Calculated properties

Crystal	System	Theory	Remark	Result
La_i in amorphous Ta₄N	relaxation started from the biggest holes in the network, averaged over sites	RPBE on r2SCAN geometries	the same calculation in r2SCAN missed its lab check; a learned potential made the glass; single hops understate the barrier to diffusion	lowest barrier for a single hop 3.14 eV; solution energy at the saddle point of the lowest-barrier hop, relative to bulk La 5.21 eV
an extra Zn atom in amorphous NbN	relaxed from the largest voids, mean over sites	PBEsol on r2SCAN geometries	the same calculation in r2SCAN missed its lab check; a learned potential made the glass; other atoms move most in some hops; single hops understate the barrier to diffusion	lowest barrier for a single hop 1.61 eV
Li_i in amorphous NbN	relaxation started from the biggest holes in the network, averaged over sites	PBEsol on r2SCAN geometries	the same calculation in r2SCAN missed its lab check; a learned potential made the glass; some hops don't start from their lowest state; single hops understate the barrier to diffusion	lowest barrier for a single hop 1.37 eV; solution energy at the saddle point of the lowest-barrier hop, relative to bulk Li 0.62 eV
Ge_i in amorphous Cu₅₀Ta₅₀	relaxation started from the biggest holes in the network, averaged over sites	PBEsol on r2SCAN geometries	the same calculation in r2SCAN missed its lab check; a learned potential made the glass; single hops understate the barrier to diffusion	lowest barrier for a single hop 0.86 eV